Simulation summary

## monoclinic Li₂BaCaSbAs (C2/m)
MACE-MPA-0 (machine-learned potential) results
volume per atom: 25.8 Å^3/atom